Within DFT (PBEsol), CuGa3P2S2 (P-4m2) is found to have a bulk modulus B of 86 GPa. Within PET-OMAD-S+D3(BJ) (machine-learned potential), H₄SnP₂F₂ (C2/m, monoclinic) (under biaxial strain of -2% in the (001) plane) (remark: without LO-TO splitting) is found to have a maximum zone-center phonon frequency (no LO-TO splitting) of 2406 cm-1. Within HSEsol, Cu2AlBSe4 (I-4) (-3% uniaxial strain along [001]) is found to have a minimum optical phonon frequency ω_min at the Γ point (imaginary modes negative) of 65.11 cm-1. Within PET-OMAD-S (machine-learned potential), Zn₆S₅Se (R3m, rhombohedral) is found to have a volume per atom of 19.7 Å³ per atom.